DFT results

* cubic MgSn3Se4 in No. 221: WC (remark: doubtful: the cell and its end members may not have kept one structure) energy of mixing from SnSe and MgSe in the Fm-3m structure 54.23 meV/atom